Formula & Symmetry & System & Method & Ge–Ge distance for the most elongated Ge–Ge neighbor pair under 17.5% shear strain [Å] & Ge–Ge distance for the most elongated Ge–Ge neighbor pair under 21% shear strain [Å] & Ge–Ge distance for the most elongated Ge–Ge neighbor pair under 24.5% shear strain [Å] & Ge–Ge distance for the most elongated Ge–Ge neighbor pair under 25.8% shear strain [Å] & Ge–Ge distance for the most elongated Ge–Ge neighbor pair under 28% shear strain [Å] & Ge–Ge distance for the most elongated Ge–Ge neighbor pair under 31.5% shear strain [Å] \\
\hline
Ge & Fd-3m & ordered alloy with Mg on 1 of 16 Ge sites, neutral Ge15Mg cell of symmetry F-43m, in shear on (111) along [11-2], other stresses relaxed & DFT-r2SCAN & 2.512 & 2.527 & 2.539 & 2.545 & 2.550 & 2.560 \\